Calculated properties

HfInPdZn [F-43m] by r²SCAN -> unscreened plasma frequency 5.31 eV, Fermi velocity v_F (rms) 7.71 ×10⁵ m/s, product of resistivity and mean free path 13.6 ×10⁻¹⁶ Ω m²